Simulation summary

We ran PBEsol on Ba1 O6 Sr1 Zr2 (Fm-3m, cubic) (+3.38% shear strain between [110] and [001]) and found that its ΔE vs. the undeformed cell is 4.226 meV per atom and its shear stress is 2.796 GPa. When CoFe2 (Fmmm) (-3% biaxial strain in the (001) plane) is calculated with MEAM (force field), the ΔE vs. the undeformed cell is 25.22 meV per atom and the mean in-plane stress (negative in compression) is -12.43 GPa.